Computed values

## gaseous As(SH)3, name: tris(sulfanyl)arsine
binary-encounter-Bethe (BEB) theory on G0W0 levels//ωB97X-D3(BJ) results
remark: not checked against measurements
total electron-impact ionization cross section at 70 eV: 17.0 Å²
total electron-impact ionization cross section at 100 eV: 15.7 Å²
total electron-impact ionization cross section at 200 eV: 11.6 Å²
total electron-impact ionization cross section at 500 eV: 6.39 Å²
total electron-impact ionization cross section at 1000 eV: 3.77 Å²